PBE predicts that Mn4Rh intermetallic (I4/m) has a total magnetic moment per atom of 0.0 μ_B/atom.